Task: estimate the HISS result for a Ga substitutional on Sn in La9ScSn2 (P4/mmm) (1 out of 4).
Answer: average DOS within approximately ±0.4 eV of the Fermi level 1.047 states/eV per atom

Task: estimate the LDA result for the neutral H interstitial in Zr3NbC4 (Cmmm) (32-atom simulation cell).
Answer: average DOS within approximately ±0.4 eV of the Fermi level 0.263 states/eV per atom

Q: What does rVV10 give for a Co substitutional on Pt in CePtBi (F-43m) (1 out of 8)?
A: The average DOS within approximately ±0.4 eV of the Fermi level is 1.768 states/eV per atom, the spin polarisation near the Fermi level is 72.94 %, the total spin magnetic moment of the cell is 6.898 Bohr magnetons and the largest atomic spin magnetic moment is 0.808 Bohr magnetons.

Q: What does r2SCAN give for a Sc substitutional on Nb in cubic Laves phase NbCr2 (1 out of 8)?
A: The average DOS within approximately ±0.4 eV of the Fermi level is 0.852 states/eV per atom.

Task: estimate the PBEsol result for a Ti substitutional on vanadium (site 2 of 3) in divanadium trioxide (R-3) (25% Ti substitution).
Answer: average DOS within approximately ±0.4 eV of the Fermi level 0.730 states/eV per atom, spin polarisation near the Fermi level 29.93 %, total spin magnetic moment of the cell 2.468 Bohr magnetons and largest atomic spin magnetic moment 1.287 Bohr magnetons

Task: estimate the TASK result for a neutral S vacancy defect in VPdS2 (P-6m2) (36-atom simulation cell).
Answer: average DOS within approximately ±0.4 eV of the Fermi level 0.587 states/eV per atom

Q: What does r2SCAN give for a neutral Cu antisite on the Mg site in Mg2YCu9 (C2/m) (36-atom simulation cell)?
A: The average DOS within approximately ±0.4 eV of the Fermi level is 0.400 states/eV per atom.

Task: estimate the PBEsol result for TaV2W3 (P4/mmm).
Answer: average DOS within approximately ±0.4 eV of the Fermi level 0.800 states/eV per atom

Task: estimate the PBEsol result for In substituting for Y in Y2BiO2 (I4/mmm) (1 in 10).
Answer: average DOS within approximately ±0.4 eV of the Fermi level 0.137 states/eV per atom

Task: estimate the MS1 result for a Mg substitutional on Ti (site 3 of 3) in HfTi3Al2C2 (P3m1) (1 out of 12).
Answer: average DOS within approximately ±0.4 eV of the Fermi level 0.406 states/eV per atom

Q: What does r2SCAN give for Pt2Ni3Cu2Al7 (Amm2)?
A: The average DOS within approximately ±0.4 eV of the Fermi level is 0.255 states/eV per atom.

Task: estimate the r2SCAN+rVV10 result for Ga substituting for Cu in CaCu3Ir4O12 (Im-3) (1 in 6).
Answer: average DOS within approximately ±0.4 eV of the Fermi level 0.517 states/eV per atom

Task: estimate the PBEsol result for LaCu4Al8 (Immm).
Answer: average DOS within approximately ±0.4 eV of the Fermi level 0.298 states/eV per atom

Q: What does r2SCAN+SOC give for a neutral B interstitial in Pd5In (R32) (24-atom cell)?
A: The average DOS within approximately ±0.4 eV of the Fermi level is 0.565 states/eV per atom.

Task: estimate the WC result for a neutral Ge antisite on the vanadium site in TaVGe (P4/nmm) (24-atom simulation cell).
Answer: average DOS within approximately ±0.4 eV of the Fermi level 0.576 states/eV per atom

Task: estimate the r2SCAN+SOC result for an Er substitutional on Ir in rutile iridium(IV) oxide (1 out of 8).
Answer: average DOS within approximately ±0.4 eV of the Fermi level 0.473 states/eV per atom, total spin magnetic moment of the cell 2.979 Bohr magnetons, largest atomic spin magnetic moment 2.856 Bohr magnetons and magnitude of the largest atomic orbital magnetic moment 0.963 Bohr magnetons

Q: What does r2SCAN give for a neutral Au antisite on the La site in LaCuAuGe2 (I-4m2) (25-atom simulation cell)?
A: The average DOS within approximately ±0.4 eV of the Fermi level is 0.312 states/eV per atom.

Task: estimate the LDA result for Ni2AuIn2 (P3m1).
Answer: average DOS within approximately ±0.4 eV of the Fermi level 0.572 states/eV per atom

Q: What does r2SCAN give for a Sb substitutional on Si in MnCo2Si (P4/mmm) (1 out of 8)?
A: The average DOS within approximately ±0.4 eV of the Fermi level is 0.315 states/eV per atom, the spin polarisation near the Fermi level is 85.13 %, the total spin magnetic moment of the cell is 41 Bohr magnetons and the largest atomic spin magnetic moment is 3.265 Bohr magnetons.

Task: estimate the r2SCAN+SOC result for Rh3BSn (I4/mcm).
Answer: average DOS within approximately ±0.4 eV of the Fermi level 0.456 states/eV per atom

Task: estimate the HSE06 result for a Cr substitutional on Al (next to 8 Al and 4 Ti) in TiAl2 (I41/amd) (1 out of 16).
Answer: average DOS within approximately ±0.4 eV of the Fermi level 0.352 states/eV per atom

Task: estimate the HSE06 result for a neutral Ga vacancy defect (site 2 of 3) in Ba2Pt3PdGa4 (C222) (30-atom simulation cell).
Answer: average DOS within approximately ±0.4 eV of the Fermi level 0.412 states/eV per atom

Task: estimate the r2SCAN result for a neutral Hf antisite on the Ir site in HfIr3B4 (P63/m) (32-atom simulation cell).
Answer: average DOS within approximately ±0.4 eV of the Fermi level 0.253 states/eV per atom

Task: estimate the PBEsol result for a Zn substitutional on Mn (8-fold site) in Mn3Al4 (I4/mmm) (1 out of 15).
Answer: average DOS within approximately ±0.4 eV of the Fermi level 0.750 states/eV per atom, spin polarisation near the Fermi level -16.07 %, total spin magnetic moment of the cell 0.949 Bohr magnetons and largest atomic spin magnetic moment 0.458 Bohr magnetons